Crystal  System  Functional  Remark  ¹⁷O NMR quadrupolar coupling parameter C_Q [MHz]
reduced-density amorphous InGaZnO₄ (ρ = 5.24 g cm⁻³)  O atom (bonded to 2 Ga and 1 Zn at 1.87 to 2.07 Å), defect-free, melt-quenched sample 5  LAK on r2SCAN geometries  such values missed their lab check; a learned potential made the glass  4.49